Simulation summary

r²SCAN ΔSCF gives a Ga atom (neighbours O at 1.81, 1.81, 1.89 and 1.89 Å; nearest metal Ga at 3.05 Å) in reduced-density amorphous InGaZnO$_{4}$ (ρ = 4.75 g cm⁻³) (pristine structure from quench run 8) (remark: not checked against measurements; a learned potential made the glass) a Ga 2p core-level binding energy shift relative to the Ga average in the defect-free film of -0.07 eV.

r²SCAN+rVV10 gives the reaction [C5H6O2]H* + Ti(NMe2)4 → [C5H6O2]Ti(NMe2)3* + HNMe2 (Ti(NMe2)4 = tetrakis(dimethylamido)titanium) at a full inhibitor layer of acetylacetone (enol) (bound by Hacac → C5H7O2* + ½ H2; 2.5 per nm²) on bare Ru(0001) (1.57 nm² cell) a transition-state Bader charge of the reacting O atom of -1.17 e, a transition-state Bader charge of the reacting H atom of 0.56 e, a transition-state Bader charge of the reacting Ti atom of 2.06 e and a transition-state Bader charge of the reacting N atom of -1.19 e.

optB88-vdW//rev-vdW-DF2 gives scission of surface-bound COOH into surface-bound CO and OH on Ir(211) (remark: the same calculation in rev-vdW-DF2 missed its lab check) an activation barrier relative to the adsorbed reactant of 0.40 eV.

HSE06-D3//r²SCAN+rVV10 gives CH3I adsorbed on α-cristobalite SiO2(101) with 4.9 single silanols per nm² (coverage 0.61 per nm², intact) (remark: the same calculation in r2SCAN+rVV10 missed its lab check) a binding energy to the surface (negative if bound) of -0.52 eV.

ωB97M-V//ωB97X-D3(BJ) gives the gas-phase dissociative ionization e⁻ + Ru(MeCp) → Ru⁺ + MeCp + 2 e⁻ (remark: not checked against measurements; unsure, as CCSD(T) disagrees; an atom's spin-orbit lowering may be too small) a thermodynamic threshold energy at 0 K of 10.14 eV.

DFT (r2SCAN) gives a Ni interstitial in cubic gallium(III) arsenide a Bader charge of the Ni atom in charge state +1 of 0.11 e and a Bader charge of the Ni atom in charge state 0 of -0.04 e.

optB88-vdW//rev-vdW-DF2 predicts that the CH$_{3}$C(CH$_{3}$)N* fragmentation step giving CH$_{3}$CN* + CH$_{3}$* on a TiN(100) slab with an N/Ti mixed termination (remark: the same calculation in rev-vdW-DF2 missed its lab check) has an activation barrier relative to the adsorbed reactant of 1.41 eV.

r²SCAN-D4//ωB97X-D3(BJ) predicts that gaseous GaH(OtBu) (name: (tert-butoxo)hydridogallium) (remark: not checked against measurements) has a vertical ionization potential of 7.75 eV, an adiabatic ionization energy (AIE) of 6.78 eV, an EA_v of 0.91 eV, an EA_ad of 1.41 eV and a VDE (anion) of 1.90 eV.

DFT (PBEsol) predicts that tantalum metal [#229] (constant hydrostatic P = −2 GPa, tension ∥ [111], other σ$_{ij}$ relaxed, σ and ε referenced to the state under P alone) has a tensile stress (true) at 10% extension of 11.8 GPa, a tensile stress (true) at 12.5% extension of 14.0 GPa, a tensile stress (true) at 15% extension of 16.6 GPa and a tensile stress (true) at 17.5% extension of 19.1 GPa.

ωB97M-V/SMD//B3LYP-D4 gives the cleavage of the Ga–As bond by H$_{2}$SO$_{4}$ in water for the Ga(OH)$_{2}$(H$_{2}$O)-AsH$_{2}$ cluster model of GaAs (explicit solvation by 3 further H2O, 1 mol/L etchant with its constituents already together, a pathway other than the lowest identified, initiated by coordination of the new group to the metal) (remark: this method missed its lab check; the vibrations don't confirm a saddle; the metal has fewer neighbors than in many solids, so may react far more easily than its film; the metal may hold too few waters; ωB97M-V's barriers on metals are below measured ones) a largest free energy barrier at 25 °C measured from the reactants or any preceding minimum of 74.2 kJ/mol.

HSE06-D3(BJ)//r²SCAN+rVV10 predicts that the etch step Cl2(g) → Cl (held as an anion, near the surface but with no covalent bond to it) + Cl (on 1 S) (Cl2 breaking its Cl-Cl bond) on monolayer WS2 (lateral cell area of 1.39 nm²) (remark: not checked against measurements) has an E$_{a}$ from the adsorbed state of 1.65 eV, a relative energy of the transition state, with the separated reactants as zero of 1.33 eV, a barrier height for the reverse reaction of 0.15 eV and an overall activation energy, taken as the largest climb from any state to a later one of 1.65 eV.

optB88-vdW//r²SCAN+rVV10 gives the reaction O-H* + Hf(MeCp)2Me2 → O-Hf(MeCp)Me2* + MeCpH (Hf(MeCp)2Me2 = dimethylbis(methylcyclopentadienyl)hafnium) at a full inhibitor layer of aniline (bound by aniline + OH* → C6H6N* + H2O; 4.2 per nm²) on a-HfO$_{2}$ (6.7 OH/nm²) (lateral cell area: 1.19 nm²) (remark: not checked against measurements; crowded by its periodic images; from a constrained structure, not a true saddle; one patch of a glass that a learned potential made) an activation barrier relative to the adsorbed state of 6.60 eV.

r²SCAN-D4//ωB97X-D3(BJ) gives the gas-phase reaction RuCp2 + SiH(OSiH3)3 → RuHCp + Si(OSiH3)3(cyclo[CHCHCHCHCH]) (second reactant: a molecular model of a hydride; surface modeled: silica) (remark: not checked against measurements) a 298 K enthalpy of the transition structure for elementary step 1 of 2 on the singlet PES relative to infinitely separated reactants of 126.3 kJ/mol.

PBEsol + defect scattering theory predicts that interstitial C in Hf2Si [I4/mcm] (remark: not checked against measurements) has a direction-averaged residual resistivity per atomic percent in the dilute limit of 43.5 μΩ cm per at.%.

rev-vdW-DF2//r²SCAN+rVV10 predicts that the etch reaction MnCl2(s) + Hhfac(g) → MnCl(hfac)(g) + HCl(g) of MnCl$_{2}$ (bulk) [R-3m] (remark: only r2SCAN+rVV10 has a lab check's verdict) has an overall ΔE per removed atom of 1.79 eV.

r²SCAN+rVV10//rev-vdW-DF2 gives the reaction cyclo[CH2CH2CH2CH2CH2CH2]* → cyclo[CH2CH2CH2CH2CH2CH]* + H* on Cu(111) (remark: not checked against measurements) an energy of reaction with all species adsorbed separately of 0.82 eV.

CCSD(T)//ωB97X-D3(BJ) gives the loss of I⁻ from SnI$_{3}$ on gas-phase electron attachment to leave neutral SnI$_{2}$ (remark: not checked against measurements) a thermodynamic threshold energy at 0 K of -1.99 eV.

DFT (PBEsol) predicts that interstitial F at the 1/2⟨111⟩ edge dislocation in molybdenum [#229] (b = 1/2⟨111⟩, ξ ∥ ⟨112⟩, (110) glide plane, defect repeated periodically every 7.7 Å along the line) (remark: the same calculation in r2SCAN missed its lab check in other metals) has a dislocation binding energy E$_{b}$ (E$_{b}$ > 0 means attraction) of 2.90 eV.

PBEsol on r²SCAN+rVV10 geometries gives the perovskite compound TbScO$_{3}$ (SG Pnma, σ$_{ij}$ = 0, pseudocubic a ≤ b ≤ c) (remark: this method missed its lab check) an electronic contribution to the permittivity along a of 4.90, a high-frequency dielectric constant along b of 4.90 and an electronic (ion-clamped) permittivity along c of 4.64.

DFT (r2SCAN) predicts that an O atom (bonded to 1 In, 1 Ga and 2 Zn; 2.93 Å from the defect) at an O vacancy holding one H (charge -1; as H on metal; the missing O was bonded to 2 In and 2 Zn; nearest metals Ga at 1.6 Å, In at 1.6 Å, Zn at 2.1 Å, Ga at 3.2 Å and Zn at 3.4 Å) in amorphous In-Ga-Zn oxide (In:Ga:Zn = 3:1:1) (remark: such values missed their lab check; a learned potential made the glass; it may ionize in a larger cell; metals trap two of the electrons, and in HSE06 such forms are almost never as stable as charge +1; the sign means little, as η is near 1) has a C_Q (e²qQ/h) of ¹⁷O of 2.56 MHz and an EFG asymmetry parameter η of 0.94.

DFT (r2SCAN) predicts that an O atom (bonded to 4 In; 2.97 Å from the defect) at an O vacancy holding one H (charge +1; as H on metal; the missing O was bonded to 2 In and 1 Zn; nearest metals Zn at 1.9 Å, In at 1.9 Å, In at 2.1 Å, Zn at 3.4 Å and Zn at 3.5 Å) in amorphous In-Zn-O with In:Zn = 1:1 (remark: such values missed their lab check; a learned potential made the glass) has a C_Q (e²qQ/h) of ¹⁷O of 0.69 MHz and an EFG asymmetry parameter η of 0.69.

detailed balance with unit sticking on r²SCAN+rVV10//rev-vdW-DF2 predicts that SiCl$_{3}$CH$_{3}$(ads) on hex. MoSi$_{2}$(10-11) (Si-term.) (remark: the same calculation in rev-vdW-DF2 missed its lab check on binding energies) has a log₁₀ of the desorption rate coefficient in s⁻¹ at 200 °C of 11.6, a log₁₀ of the desorption rate coefficient in s⁻¹ at 300 °C of 12.3 and a log₁₀ of the desorption rate coefficient in s⁻¹ at 400 °C of 12.8.

optB88-vdW on rev-vdW-DF2 geometries gives an ordered monolayer of the carboxylic acid C7H6O2 (R-COOH → RCOO* + H*, R = phenyl, H* on a surface anion) on bare (001) surface of the monoclinic polymorph of WO$_{3}$ (surface density 1.84 molecules per nm², 1 in each cell) (remark: not checked against measurements; protons moved, so the layer isn't quite the equation's product) a reaction energy per molecule relative to the uncoated surface and gas-phase molecules (negative = favorable) of -1.58 eV.

RPBE//rev-vdW-DF2 gives the reaction CNC(CH3)(O)NC* → CH3C(O)NC* + CN* on Ni(111) (remark: not checked against measurements) an energy of reaction with all species adsorbed separately of -0.84 eV.